Simulation summary

Formula  Symmetry  Functional  Electron density-of-states effective mass [mₑ]  Lightest principal electron mass [mₑ]  Heaviest principal electron mass [mₑ]  Energy separation to the next conduction band at the CBM [eV]  Hole density-of-states effective mass [mₑ]  Hole effective mass in the lightest direction [mₑ]
orthorhombic KLuZnPo3  Cmcm, #63  r2SCAN+rVV10  0.23  0.15  0.35  0.65  0.53  0.12